crystal, space group, system, experiment, method, result
Ga2AlP3, P3m1, -, -, DFT (r2SCAN), ρ 3.52 g/cm³; formation energy with respect to competing phases 2 meV/atom; energy of cohesion 3.83 eV/atom
rhombohedral GaLuO3, "R3c, rhombohedral", -, GaLuO3 (phase not stated): density 8.8 g/cm³, DFT (r2SCAN), ρ 8.71 g/cm³; energy of cohesion 6.06 eV/atom
triclinic SrPbAl4O14B4, "P-1, triclinic", -, -, DFT (r2SCAN), ρ 3.66 g/cm³; formation energy with respect to competing phases 71 meV/atom; energy of cohesion 6.32 eV/atom
trigonal CoGe4As2, "P-3m1, trigonal", -, -, DFT (r2SCAN), ρ 6.61 g/cm³; formation energy with respect to competing phases 239 meV/atom; energy of cohesion 3.58 eV/atom; density of states at the Fermi level 0.55 per eV per atom
triclinic MoIn23Sc8S47Cl, "P1, triclinic", -, -, DFT (r2SCAN), ρ 4.37 g/cm³; formation energy with respect to competing phases 65 meV/atom; energy of cohesion 3.99 eV/atom; density of states at the Fermi level 0.15 per eV per atom
BaCr10O15, Cmce, -, -, r2SCAN+U, ρ 5.39 g/cm³; formation energy with respect to competing phases 39 meV/atom
tetragonal Os3Nd2CaSi9, "I4mm, tetragonal", -, -, DFT (r2SCAN), ρ 7.17 g/cm³; formation energy with respect to competing phases 51 meV/atom; density of states at the Fermi level 0.31 per eV per atom
tetragonal CoLuC, "P42/mmc, tetragonal", -, -, DFT (r2SCAN), ρ 9.55 g/cm³; formation energy with respect to competing phases -31 meV/atom; density of states at the Fermi level 0.34 per eV per atom
BaCaSc6Au8Ge8, P3, -, -, DFT (r2SCAN), ρ 8.90 g/cm³; formation energy with respect to competing phases 56 meV/atom; energy of cohesion 4.34 eV/atom
cubic Cu22MgCa6, "Fm-3m, cubic", -, -, DFT (r2SCAN), ρ 6.01 g/cm³; formation energy with respect to competing phases 27 meV/atom; energy of cohesion 3.53 eV/atom; density of states at the Fermi level 0.33 per eV per atom
hexagonal Co2Fe3Y, "P6/mmm, hexagonal", -, -, DFT (r2SCAN), ρ 7.14 g/cm³; formation energy with respect to competing phases 70 meV/atom; energy of cohesion 4.68 eV/atom; density of states at the Fermi level 0.57 per eV per atom
Lu2MnHf2N5, C2/m, -, -, DFT (r2SCAN), ρ 11.40 g/cm³; formation energy with respect to competing phases 37 meV/atom; energy of cohesion 6.60 eV/atom; density of states at the Fermi level 0.13 per eV per atom
monoclinic VAl3O6, "P21/m, monoclinic", -, -, r2SCAN+U, ρ 3.84 g/cm³; formation energy with respect to competing phases 28 meV/atom
orthorhombic In2Se5, "P212121, orthorhombic", -, -, r2SCAN+rVV10, ρ 5.20 g/cm³; formation energy with respect to competing phases 31 meV/atom; energy of cohesion 3.14 eV/atom
tetragonal Re2V, "I4/mmm, tetragonal", -, -, DFT (r2SCAN), ρ 16.60 g/cm³; energy of cohesion 6.84 eV/atom; density of states at the Fermi level 0.66 per eV per atom
orthorhombic LiGe2N3, "Cmc21, orthorhombic", -, -, DFT (r2SCAN), ρ 4.86 g/cm³; energy of cohesion 4.40 eV/atom
RaNbO3, Amm2, no spin, -, r2SCAN+rVV10, ρ 8.49 g/cm³; energy of cohesion 6.45 eV/atom; density of states at the Fermi level 0.259 per eV per atom
monoclinic NiCaSi, "P21/c, monoclinic", -, -, DFT (r2SCAN), ρ 3.82 g/cm³; formation energy with respect to competing phases -5 meV/atom; energy of cohesion 4.39 eV/atom; density of states at the Fermi level 0.29 per eV per atom
LaYbTiN3, C2/c, -, -, DFT (r2SCAN), ρ 7.27 g/cm³; formation energy with respect to competing phases 81 meV/atom; energy of cohesion 5.81 eV/atom
RbMg2BiTe, Pnma, -, -, r2SCAN+rVV10, ρ 4.50 g/cm³; formation energy with respect to competing phases 23 meV/atom; energy of cohesion 2.70 eV/atom
trigonal Bi2BaO6, "P-31m, trigonal", -, -, DFT (r2SCAN), ρ 6.87 g/cm³; formation energy with respect to competing phases -10 meV/atom; energy of cohesion 4.12 eV/atom
Ga6SnO10F2, C2/m, -, -, rev-vdW-DF2, ρ 5.62 g/cm³; formation energy with respect to competing phases 16 meV/atom
tetragonal Zn2Mn5W7Si22, "P4/mmm, tetragonal", -, -, DFT (r2SCAN), ρ 8.35 g/cm³; formation energy with respect to competing phases 73 meV/atom; energy of cohesion 5.14 eV/atom; density of states at the Fermi level 0.12 per eV per atom
cubic Ga4Ni24FeSi3, "Pm-3m, cubic", -, -, DFT (r2SCAN), ρ 8.79 g/cm³; formation energy with respect to competing phases 13 meV/atom; energy of cohesion 4.74 eV/atom; density of states at the Fermi level 0.63 per eV per atom
cubic TiO2, "Fd-3m, cubic", -, "TiO2 (phase not stated): cohesive energy 6.47 eV per atom; TiO2 (rutile, P42/mnm): density 4.28 g/cm³", DFT (r2SCAN), ρ 3.63 g/cm³; energy of cohesion 6.58 eV/atom
monoclinic GeO2, "C2/m, monoclinic", -, "GeO2 (amorphous, vitreous): density 3.637 g/cm³ (298 K); GeO2 (phase not stated): cohesive energy 340.9 kcal/mol (atomization energy per formula unit)", DFT (r2SCAN), ρ 5.25 g/cm³; formation energy with respect to competing phases 75 meV/atom; energy of cohesion 4.93 eV/atom
orthorhombic CoLuC2, "Amm2, orthorhombic", -, -, DFT (r2SCAN), ρ 9.50 g/cm³; formation energy with respect to competing phases -51 meV/atom; energy of cohesion 6.44 eV/atom; density of states at the Fermi level 0.38 per eV per atom
hexagonal AlSc9, "P-6m2, hexagonal", -, -, DFT (r2SCAN), ρ 2.96 g/cm³; formation energy with respect to competing phases 89 meV/atom; energy of cohesion 4.01 eV/atom; density of states at the Fermi level 0.83 per eV per atom
tetragonal RhNi4TaTe2, "I4/mmm, tetragonal", -, -, DFT (r2SCAN), ρ 9.15 g/cm³; energy of cohesion 4.94 eV/atom; density of states at the Fermi level 0.402 per eV per atom
Ho6AsP4, Cmcm, -, -, DFT (r2SCAN), ρ 7.66 g/cm³; formation energy with respect to competing phases 1 meV/atom; density of states at the Fermi level 0.31 per eV per atom
trigonal Hf2Al2RbN5, "P-3m1, trigonal", -, -, r2SCAN+rVV10, ρ 7.30 g/cm³; formation energy with respect to competing phases 106 meV/atom; energy of cohesion 6.11 eV/atom
Ti3MoAl2, P-3m1, -, -, DFT (r2SCAN), ρ 5.10 g/cm³; formation energy with respect to competing phases -30 meV/atom; energy of cohesion 4.90 eV/atom; density of states at the Fermi level 0.34 per eV per atom